Calculations on Cr in an interstitial position in monoclinic zirconium dioxide (P2$_1$/c) with r2SCAN with HSE06 band edges (remark: a lower state may be missing; an unsure finite-size correction; such peaks were too low in GaN) yield an emission peak if radiative (electron capture at charge +3) of 1.48 eV.
With r2SCAN with HSE06 band edges, we obtain for a substitutional Pb impurity at the C site in 4H-silicon carbide (on the 2b site with 4 Si neighbours at a mean 1.88 Å) (remark: such peaks were too low in GaN) an emission peak if radiative (electron capture at charge +1) of 1.52 eV.